Calculated properties

ωB97X gives H2Ca2O3 [P-3m1] (-1.6% uniaxial strain along [11-20]) a calculated E_g^dir of 10.46 eV and a median optical transition energy of 17.03 eV. MACE-MPA-0 (machine-learned potential) predicts that Ni2Ba3O6 [I4/mmm] has an elastic stiffness coefficient c44 of 42.59 GPa, a Voigt-Reuss-Hill Poisson ratio ν_VRH of 0.287, a polycrystalline longitudinal sound velocity of 4.916 km s⁻¹, a polycrystalline transverse sound velocity of 2.685 km s⁻¹ and a Debye characteristic temperature from elastic data of 354.3 K. r²SCAN gives ReV [P21/m] a shortest interatomic distance involving Re of 2.562 angstrom. PET-MAD-S 1.6 (machine-learned potential) predicts that In5P3Sb2 [Imm2] (+3% biaxial strain in the (001) plane) has a cell volume per atom of 29.7 Å^3/atom.